First-principles data

LuZrZnCd (space group #139) | PET-MAD-S 1.6 (machine-learned potential) | bulk modulus B 77 GPa
Rb2SeCl4I2 (space group I4/m) | DFT (PBEsol) | bulk modulus B 10 GPa
ZrAuIn (space group #186) | PET-OMAD-S (machine-learned potential) | bulk modulus B 102 GPa
Ti3ZnC (space group #221) | PET-OMat-S (machine-learned potential) | bulk modulus B 144 GPa
CsAs (space group #63) | DFT (PBEsol) | bulk modulus B 14 GPa
YTiN (space group P4/nmm) | DFT (PBEsol) | bulk modulus B 140 GPa
LuAuO (space group #129) | SevenNet-l3i5+D3(BJ) (machine-learned potential) | bulk modulus B 100 GPa
NiAgSn8 (space group #21) | DFT (r2SCAN) | bulk modulus B 57 GPa
Zr2NbMoC3 (space group R3m) | DFT (PBEsol) | bulk modulus B 232 GPa
BaMgTiSe4 (space group #125) | DFT (PBEsol) | bulk modulus B 27 GPa
Zn2AuCu (space group #123) | DFT (PBEsol) | bulk modulus B 139 GPa
W2RhCo (space group #139) | DFT (PBEsol) | bulk modulus B 312 GPa
YCd2AsO6 (space group #146) | SevenNet-l3i5+D3(BJ) (machine-learned potential) | bulk modulus B 154 GPa
B5AlP4As2 (space group #156) | DFT (PBEsol) | bulk modulus B 132 GPa
Sn2Ge2STeSe2 (space group #6) | rVV10 | bulk modulus B 27 GPa
Al2Si2O7 (space group C2/m) | DFT (PBEsol) | bulk modulus B 200 GPa
Mg2HgZnS4 (space group #115) | DFT (PBEsol) | bulk modulus B 63 GPa
NbMnRuIr (space group #216) | hybrid DFT (HSE06) | bulk modulus B 242 GPa
NiAg4 (space group #87) | hybrid DFT (HSE06) | bulk modulus B 103 GPa
Ag2Au3Zn (space group #123) | PET-OMat-S (machine-learned potential) | bulk modulus B 111 GPa
LiLaRhSb (space group #216) | optB88-vdW | bulk modulus B 87 GPa
Na4Ni3Pd3 (space group Cm) | PET-OMat-S (machine-learned potential) | bulk modulus B 50 GPa
Cd4MgS4Se (space group R3m) | DFT (PBEsol) | bulk modulus B 58 GPa
AgInSiSe4 (space group #82) | PET-OMat-S (machine-learned potential) | bulk modulus B 27 GPa
Al4AsSbBi2 (space group #10) | DFT (PBEsol) | bulk modulus B 64 GPa
Pb4SnSe5 (space group #12) | GFN1-xTB (tight binding) | bulk modulus B 98 GPa
ZrW3B4 (space group #25) | PET-OMAD-S (machine-learned potential) | bulk modulus B 268 GPa
TaRu2 (space group Cmmm) | DFT (PBEsol) | bulk modulus B 288 GPa
NaGaGeO4 (space group I-4) | DFT-LDA (remark: doubtful: it relaxed to a cell whose proportions differ from the given one's by over 8%) | bulk modulus B 45 GPa
Ba2ScTiO6 (space group #225) | PET-OMAD-S (machine-learned potential) | bulk modulus B 144 GPa
ZrNiSi (space group #74) | SevenNet-l3i5 (machine-learned potential) | bulk modulus B 157 GPa
In5P2As2Sb (space group Cm) | PET-OMAD-S (machine-learned potential) | bulk modulus B 54 GPa